Calculated properties

MACE-MPA-0 (machine-learned potential) predicts that the In-Sn compound In₅Sn₂ (space group #12) ([100] axis strained uniaxially by +1%) has a volume of 27 Å³ per atom.

revTPSS predicts that Li4OBr2 (space group I4/mmm) (+1% biaxial strain in the (110) plane) has a volume of 15 Å³ per atom.